Compound  Space group  Method  Remark  Magnetic moment [μ_B/atom]
orthorhombic O5 Pb3 Te1  Cmc2_1  GGA-PBE  -  0.00
orthorhombic H4 Na2 Zn1  Pmn2_1  r²SCAN  -  0.00
hexagonal Dy1 Rh1 Sn1  P-62m  GGA-PBE  4f moments left out  0.00
rhombohedral B1 Cl1 O3 Si1  R3  optB86b-vdW  -  0.00
MoTeS  I-4m2  r2SCAN+D4  -  0.00
SrCo3I8  P-3m1  r2SCAN+U  -  0.00
tetragonal Ca2 Cu1 Mn1 Si2  P-4m2  r²SCAN  -  0.67
cubic Cd1 O4 Pd3  Pm-3n  r²SCAN  -  0.00